{"formula": "α-quartz O₂Si", "sg": "P3₂21, trigonal", "case": "P-vacancy pair (PSi–VSi), net spin 1 μB at charge -2 and 0 μB at charge -3, in a metastable form at charge -3", "xc": "HSE06", "remark": "one charge is never the lowest (negative U); an unsure charge correction; one vibration describes it poorly; such values missed their lab check", "S_HR in charge state -2, from the geometry of charge state -3": 47, "energy of the effective phonon mode at charge -2, 1D configuration coordinate for the -2/-3 transition [meV]": 23, "S_HR in charge state -3, from the geometry of charge state -2": 85, "energy of the effective phonon mode at charge -3, 1D configuration coordinate for the -2/-3 transition [meV]": 22, "PL band width W(0 K) for hole capture by the -3 state [eV]": 0.51}